Simulation summary

crystal	case	method	remark	E_TS relative to the gas-phase reactant [eV]
reaction Rh(C2H4)2(Cp)* → Rh(cyclo[CCHCHCHCH])(C2H4)2* + H* on Rh(111) precovered with 7.6 CO per nm²	periodic surface cell of 1.57 square nanometres	optB88-vdW//rev-vdW-DF2	the same calculation in rev-vdW-DF2 missed its lab check on clean surfaces' barriers; any barrier to entering the layer is left out	-1.26
reaction Ru(Me-amd)2(CO)2* → Ru(CH3NC(CH3)NCH2)(Me-amd)(CO)2* + H* on Ru(0001) precovered with 5.0 CH3 per nm²	1.59 nm² cell, Me-amd: N,N'-dimethylacetamidinate	r2SCAN+rVV10//rev-vdW-DF2	the same calculation in rev-vdW-DF2 missed its lab check on clean surfaces' barriers; any barrier to entering the layer is left out	-2.02
reaction H2O2* → 2 OH* on Ir(111) precovered with 1.9 hfac per nm²	1.61 nm² cell, hfac: hexafluoroacetylacetonate	rev-vdW-DF2	this method missed its lab check on clean surfaces' barriers; the saddle has no imaginary mode on a rigid slab; any barrier to entering the layer is left out; the saddle is mainly another motion than the bond's breaking	-0.88
the reaction N2O* → NO* + N* on Mo(110) precovered with 10.7 CO per nm²	1.12 nm² cell	r2SCAN+rVV10//rev-vdW-DF2	the same calculation in rev-vdW-DF2 missed its lab check on clean surfaces' barriers; the barrier may be too high, as the path starts above the reactants' lowest state; any barrier to entering the layer is left out	-0.86